Task: estimate the PBEsol result for a S atom occupying an O lattice site (site 2 of 3) in BaNbP$_2$O$_8$ (C2/m) (on 1 of 24 sublattice sites) (remark: doubtful: the average over energy may be far from the value at the Fermi level itself, and can even change the other way).
Answer: DOS within ~0.4 eV of E$_F$ 0.515 states/eV per atom

Task: estimate the r2SCAN+SOC result for a Sn atom occupying a Ga lattice site in BaSrPd$_2$Ga$_2$ (P$\bar{3}$m1) (on 1 of 8 sublattice sites).
Answer: DOS within ~0.4 eV of E$_F$ 0.698 states/eV per atom

Q: What does r²SCAN give for neutral Pd on the La site (6-fold site) in LaPd$_4$B (P6/mmm) (supercell of 36 atoms)?
A: The DOS within ~0.4 eV of E$_F$ is 0.359 states/eV per atom.

Task: estimate the BEEF-vdW result for Ca$_2$IrB (R3m).
Answer: DOS within ~0.4 eV of E$_F$ 0.622 states/eV per atom

Q: What does r²SCAN give for I substituting for Te (site 1 of 4) in WTiMo2Te8 (P-6m2) (1 in 24)?
A: The DOS within ~0.4 eV of E$_F$ is 0.346 states/eV per atom.

Task: estimate the r²SCAN result for neutral Rh on the Si site in ScRh$_2$Si (I4/mmm) (supercell of 32 atoms).
Answer: DOS within ~0.4 eV of E$_F$ 0.304 states/eV per atom

Q: What does PBEsol give for Mn$_2$CoSn$_3$ (Cmmm)?
A: The DOS within ~0.4 eV of E$_F$ is 0.747 states/eV per atom, the spin polarisation in the vicinity of the Fermi level is -42.70 % and the highest spin moment of any atom is 2.227 Bohr magnetons.

Q: What does EV93 give for La8Ru3Pt2 (P-1)?
A: The DOS within ~0.4 eV of E$_F$ is 0.718 states/eV per atom.